DFT results

GaGe2Bi (I-42d, no. 122)
functional: DFT-PBEsol
bulk modulus: 51 GPa